{"formula": "AlInPSb", "sg": "#9", "xc": "HSE06", "remark": "doubtful", "electron effective mass [electron masses]": 0.10}
{"formula": "Cl7FGe2Sn", "sg": "#8", "xc": "r2SCAN+rVV10", "electron effective mass [electron masses]": 0.73}
{"formula": "Mg2AgGaSe4", "sg": "I-42m", "xc": "PBEsol", "electron effective mass [electron masses]": 0.13}
{"formula": "Pb2SeSrTe2", "sg": "#5", "xc": "PBEsol", "electron effective mass [electron masses]": 0.18}
{"formula": "I6KMnSb", "sg": "#149", "xc": "LDA", "electron effective mass [electron masses]": 1.72}
{"formula": "Cu2S4SiSr", "sg": "#121", "xc": "r2SCAN", "remark": "doubtful", "electron effective mass [electron masses]": 0.51}
{"formula": "ordered InTe0.5Se0.5", "sg": "#10", "xc": "r2SCAN+rVV10", "electron effective mass [electron masses]": 0.12}
{"formula": "BrClGe2O2Zn", "sg": "#2", "xc": "rev-vdW-DF2", "electron effective mass [electron masses]": 0.50}
{"formula": "N4NbO2TaY2", "sg": "#6", "xc": "r2SCAN", "remark": "doubtful", "electron effective mass [electron masses]": 1.13}
{"formula": "scandium gallium fluoride (ScGa2F9)", "sg": "#164", "xc": "r2SCAN", "electron effective mass [electron masses]": 0.59}
{"formula": "hafnium platinum sulfide (Hf4PtS10)", "sg": "#12", "xc": "r2SCAN+rVV10", "remark": "doubtful", "electron effective mass [electron masses]": 0.95}
{"formula": "BiO8SbY2", "sg": "#65", "xc": "r2SCAN+rVV10", "electron effective mass [electron masses]": 0.32}